Calculated properties

We ran PBE+D3(BJ) on a neutral S vacancy (site 2 of 5) in Hf4TiS10 (space group P-1, no. 2) (periodic cell with 30 atoms) (remark: doubtful) and found that its net spin magnetization integrated over the cell is 0.453 μ_B and its maximum local spin moment is 0.155 μ_B.

When O-site F in ZnCr2O4 (space group I41/amd, no. 141) (1 of 16 replaced) is calculated with GGA-PBE (remark: doubtful: the moment doesn't fit the electron count, so bands are partly filled on this k-mesh), the net spin magnetization integrated over the cell is 0.893 μ_B and the maximum local spin moment is 2.576 μ_B.

We ran PBEsol+D3(BJ) on a neutral Si vacancy (4-fold site) in Si4N4SO (space group Cm) (30-atom cell) (remark: doubtful) and found that its net spin magnetization integrated over the cell is 4 μ_B.

We ran HSEsol on a neutral Bi vacancy in tetragonal BiOBr (space group P4/nmm) (24-atom cell) (remark: doubtful) and found that its net spin magnetization integrated over the cell is 3 μ_B.

When Ba-site Y in tetragonal BaO2 (1 of 8 replaced) is calculated with GGA-PBEsol, the net spin magnetization integrated over the cell is 0.999 μ_B and the maximum local spin moment is 0.433 μ_B.

When Si substituting for P in CsH2PO4 (space group P21/m) (1 in 4) is calculated with r²SCAN, the net spin magnetization integrated over the cell is 1 μ_B and the maximum local spin moment is 0.139 μ_B.

When Si substituting for B in Li3BS3 (space group Pnma) (1 in 4) is calculated with GGA-PBEsol, the net spin magnetization integrated over the cell is 1 μ_B and the maximum local spin moment is 0.216 μ_B.

When a neutral N vacancy in SrMg2N2 (space group P-3m1) (30-atom cell) is calculated with GGA-PBE (remark: doubtful: the moment doesn't fit the electron count, so bands are partly filled on this k-mesh), the net spin magnetization integrated over the cell is 0.801 μ_B and the maximum local spin moment is 0.058 μ_B.

When N-site O (site 4 of 8) in SnSi5N8 (space group Pm, no. 6) (4.17% O doping) is calculated with GGA-PBEsol, the net spin magnetization integrated over the cell is 1 μ_B and the maximum local spin moment is 0.242 μ_B.

When Hg-site Tl in HgAl2S4 (space group I41/amd, no. 141) (1 of 4 replaced) is calculated with PBE+D3 (remark: doubtful), the net spin magnetization integrated over the cell is 0.079 μ_B and the maximum local spin moment is 0.013 μ_B.

We ran LDA on Cd-site Tl (next to 4 Se) in CdZnSSe (space group Cm, no. 8) (doped with 12.5% thallium, biaxially strained by +1.5% in the ordered crystal's own (11-20) plane) (remark: doubtful) and found that its net spin magnetization integrated over the cell is 0.476 μ_B and its maximum local spin moment is 0.088 μ_B.

We ran PBEsol+D3 on a neutral As vacancy in Ga4As3P (space group P-43m, no. 215) (periodic cell with 32 atoms) (remark: doubtful) and found that its net spin magnetization integrated over the cell is 0.124 μ_B and its maximum local spin moment is 0.007 μ_B.